* Mo(CH2CCH2)(ads) → Mo(ads) + CH2CCH2(ads) on Mo(321): rev-vdW-DF2 breaking Mo-C bond distance at the TS 3.58 Å, imaginary frequency of the transition state (magnitude, rigid slab) 55 cm⁻¹, Bader charge on the adsorbate in the transition state (net) -0.96 e, ZPE correction to the forward barrier 0.06 eV